Task: estimate the DFT-LDA result for a (110)-oriented surface of ordered Ge$_{0.5}$Si$_{0.5}$O$_{2}$ (C222$_{1}$) (15.2 Å thick layer) (remark: doubtful: it includes the strain energy of another functional's geometry).
Answer: surface energy 0.92 J/m2

Task: estimate the r2SCAN meta-GGA result for a (11$\bar{2}$0)-oriented surface of MgPbSe$_{2}$ (R$\bar{3}$m) (4.1 Å thick layer).
Answer: mean distance to the nearest neighbour 2.625 Å, distance between the film's outermost nuclei 2.024 Å and shortest distance between two atoms 2.567 Å

Q: What does PBEsol+D3 give for a freestanding sheet of Bi$_{2}$Sb$_{4}$Te$_{9}$ (C2/m) (2 ML)?
A: The mean electron mass is 0.09 m_e.

Q: What does DFT (PBEsol) give for a (11-20) slab of GaVC₂ (R3m, No. 160) (t_film = 9.8 Å)?
A: The surface energy is 1.98 J/m2.

Task: estimate the DFT-LDA result for Sb$_{3}$GaSe$_{4}$Te$_{2}$ (Cm).
Answer: volume 26.4 Å³/atom

Q: What does DFT (PBEsol) give for a (10$\bar{1}$1)-oriented surface of CuNi$_{2}$Co$_{2}$ (R$\bar{3}$m) (4.2 Å thick layer)?
A: The mean distance to the nearest neighbour is 2.334 Å, the distance between the film's outermost nuclei is 3.321 Å and the shortest distance between two atoms is 2.299 Å.

Q: What does PET-OMat-S (machine-learned potential) give for WCrNb$_{5}$TiC$_{4}$ (Pm)?
A: The energy of formation is -0.41 eV/atom.

Q: What does DFT (PBEsol) give for Mo$_\text{Ti}$ in CrTi$_{2}$N$_{3}$ (P$\bar{3}$m1) (1 out of 8)?
A: The substitution energy is 3.04 eV.